First-principles data

Crystal, Symmetry, Case, Theory, Result
ordered Sc0.5Ga0.5N, "P3m1, no. 156", fixed ScAlN2 cell, r²SCAN, effective mass of electrons 0.23 m_e
ZrSi2N4, "R3m, no. 160", -, PBEsol, ε(0) 30.0
W2VGeSi5, "Cm, no. 8", -, PBEsol, computed band-gap energy 0.00 eV
Mg2SnSiN4, C2, -, r²SCAN, atomic volume 12.1 Å³/atom